{"compound": "Zr4FeAg", "system": "(110) film, about 9 Å thick", "method": "BEEF-vdW", "WF [eV]": 3.38}
{"compound": "NbMn2S6", "space_group": "C2/m", "system": "isolated sheet, 1 monolayer", "method": "r2SCAN+rVV10", "WF [eV]": 5.52}
{"compound": "BaCaZn", "system": "thin film exposing the (110) face, ca. 11 Å thick, outermost barium exchanged for europium", "method": "HISS", "WF [eV]": 2.87}
{"compound": "K2TcCl6 (potassium hexachlorotechnetate)", "system": "thin film exposing the (111) face, ca. 11 Å thick, outermost potassium exchanged for cesium", "method": "DFT-r2SCAN", "WF [eV]": 4.84}
{"compound": "ScSb (scandium antimonide)", "space_group": "P63/mmc", "system": "(11-20) surface, 6.1 Å thick film", "method": "DFT-PBEsol", "WF [eV]": 4.23}
{"compound": "VSe5", "system": "Ti substituting for V in a sheet, 1 in 6", "method": "r2SCAN+D3(BJ)", "remark": "doubtful", "WF [eV]": 4.60}
{"compound": "YAuSi", "space_group": "P-62m", "system": "(10-10) surface, 12.0 Å film", "method": "DFT-PBEsol", "WF [eV]": 2.99}
{"compound": "BaZnIn", "space_group": "C2/m", "system": "(010) surface, 5.0 Å film", "method": "DFT-r2SCAN", "WF [eV]": 2.65}
{"compound": "SrAs", "space_group": "Immm", "system": "(100) surface, 6.9 Å film", "method": "DFT-PBEsol", "WF [eV]": 2.96}
{"compound": "Sc2InN", "system": "thin film exposing the (10-10) face, with a thickness of about 14 Å, orientation given in the ordered crystal's own axes", "method": "DFT-r2SCAN", "WF [eV]": 3.43}
{"compound": "CoCuInBi(1 1 0) surface", "space_group": "Pmc21", "system": "6.4 Å thick film", "method": "DFT-PBEsol", "WF [eV]": 4.03}
{"compound": "L12 CrPt3", "space_group": "Pm-3m", "system": "(311) surface, 7.0 Å film", "method": "DFT-PBEsol", "WF [eV]": 5.19}
{"compound": "Y2Hf2N3(0 1 0) surface", "space_group": "C2/m", "system": "6.7 Å thick film", "method": "DFT-r2SCAN", "WF [eV]": 2.99}
{"compound": "TaNbAgS4", "system": "neutral Ag-on-Nb antisite in a sheet, 28-atom cell", "method": "DFT-r2SCAN", "remark": "doubtful", "WF [eV]": 5.55}
{"compound": "MgHfNiZn(1 1 0) surface", "space_group": "F-43m", "system": "4.4 Å thick film", "method": "DFT (LDA)", "WF [eV]": 4.28}
{"compound": "PtCuAl(11-20) surface", "space_group": "P-3m1", "system": "8.5 Å thick film", "method": "DFT-r2SCAN", "remark": "doubtful", "WF [eV]": 4.99}
{"compound": "Pd4Au2Cu5(1 0 0) surface", "space_group": "C2/m", "system": "12.8 Å thick film", "method": "DFT-PBEsol", "WF [eV]": 4.83}
{"compound": "Ru2Co(0001) surface", "space_group": "P-3m1", "system": "18.9 Å thick film", "method": "DFT-r2SCAN", "remark": "doubtful", "WF [eV]": 5.21}
{"compound": "Sc3Ru3Ge2Si(10-10) surface", "space_group": "P-62m", "system": "17.9 Å thick film", "method": "r2SCAN+SOC", "WF [eV]": 4.02}
{"compound": "TiSi2-type titanium digermanide(0 1 0) surface", "system": "10.7 Å thick film", "method": "DFT (LDA)", "WF [eV]": 4.83}
{"compound": "Mg3IrAu2(1 1 0) surface", "space_group": "P4/mmm", "system": "6.6 Å thick film", "method": "DFT-PBEsol", "WF [eV]": 4.23}
{"compound": "ZrIrCoZn(1 1 0) surface", "space_group": "F-43m", "system": "10.8 Å thick film", "method": "DFT-HSE06", "WF [eV]": 4.25}
{"compound": "Nb3Au2", "system": "thin film exposing the (110) face, ca. 10 Å thick, outermost niobium exchanged for tantalum", "method": "DFT-HSE06", "WF [eV]": 4.86}
{"compound": "LiUN2(0 0 1) surface", "space_group": "I41/amd", "system": "11.0 Å thick film", "method": "DFT-PBEsol", "WF [eV]": 1.81}